* 3C-SiC (F-43m), N–vacancy complex (NC–VC), ground-state structure at each charge state q: r2SCAN meta-GGA (remark: not checked against measurements) lowest principal elastic dipole moment at charge -1 and E_F = E_v (positive sign: defect expands the lattice) -26.3 eV, P_2 (principal elastic dipole components ordered P_1 ≤ P_2 ≤ P_3, positive = expansive), q = -1, E_F = E_VBM 5.3 eV, highest principal component of the elastic dipole tensor, P_max (charge state -1, Fermi level at the valence band maximum, positive for expansion of the host) 14.9 eV
* monoclinic HfO2 (P21/c), F on O's site next to interstitial N, in its lowest form at each charge: r2SCAN meta-GGA (remark: not checked against measurements) lowest principal value of the force dipole tensor at defect charge q = 0 (positive when it dilates the crystal) 2.7 eV, intermediate eigenvalue of the elastic dipole tensor in charge state 0 (positive for lattice expansion) 8.7 eV, largest principal value of the elastic dipole tensor in charge state 0 (positive for lattice expansion) 11.2 eV